formula & case & theory & remark & max. F depth relative to the highest host atom (positive below, negative above) [angstrom] & minimum projectile–Br separation during the impact [angstrom] & minimum projectile–Si separation during the impact [angstrom] & largest recoil energy imparted to any one silicon atom of the target [eV] & largest recoil energy imparted to any one bromine atom of the target [eV] \\
\hline
Si(100)-(2×1):Br with one Br per dimer Si atom & one impact of a neutral 5 eV F atom, incident along the normal, on a line that passes 0.93 Å from Br 2.1 Å above the top and 0.70 Å from Si at the top, slab at 0 K & r²SCAN molecular dynamics & one trajectory, not a mean & -2.84 & 1.52 & 2.97 & 0.08 & 1.73 \\